First-principles data

compound; system; method; remark; mean ionization potential (IP) of the top and bottom surfaces [eV]; mean of the top- and bottom-surface EAs [eV]
a free-standing (010) film of 6 cation layers cut from monoclinic (P21/c) Hf0.5Zr0.5O2; Hf and Zr in alternate planes, at +3% biaxial strain, bare; one-shot HSE06 on r²SCAN+rVV10 orbitals and geometries; "not checked against measurements; the k-mesh can miss a band edge"; 8.70; 3.58